Calculations on orthorhombic HfSeTe₃ (space group #40) with DFT-PBEsol yield a cell volume per atom of 28.5 Å^3/atom.

With rVV10, we obtain for trigonal Cl₂PRh (space group #156) a cell volume per atom of 20.4 Å^3/atom.

With DFT-PBEsol, we obtain for orthorhombic Al₂Ni₃Ru₂Si₃ (space group #38) a cell volume per atom of 11.8 Å^3/atom.

With PET-OMat-S (machine-learned potential), we obtain for hexagonal AlCuDy (space group #189) a cell volume per atom of 19.0 Å^3/atom.